[r2SCAN+rVV10] I4/mcm KN3(112) deposited on Cmc21 Bi2GeO5(110): work of separation (WoS) = 0.647 J m-2, minimum interfacial distance = 2.45 angstrom, interface dipole potential = -0.0238 eV
[r2SCAN+rVV10] Fm-3m HoAs(100) deposited on Fm-3m ScN(100) (remark: this method failed a lab check: work of separation): work of separation (WoS) = 0.741 J m-2